Computed values

formula	space group	method	E(lowest collinear) − E(spin spiral) [meV per magnetic atom]	spin-spiral twist rate q [° per nm]	canting angle from collinear alignment of the spin spiral's closest spins that rotate relative to each other [degrees]
Ni4FeGeTe2	No. 160	DFT (r2SCAN)	0.0	0	0.00